DFT results

| crystal | system | theory | remark | adsorption energy before reaction (negative if bound) [eV] | reaction energy (from the separated reactants to the product) [eV] |
|---|---|---|---|---|---|
| H-terminated Si₀.₅Ge₀.₅(001)-(2×1) apart from the reaction site, pseudomorphically strained to Si (−2.0%) | reaction SiH2Cl2(g) → SiH2Cl* + Cl* (dissociative adsorption) at the two atoms of one dimer (bare Ge and bare Ge), 2.36 nm² surface cell | rev-vdW-DF2//r2SCAN+rVV10 | not checked against measurements; one random arrangement of the alloy | -0.42 | -1.27 |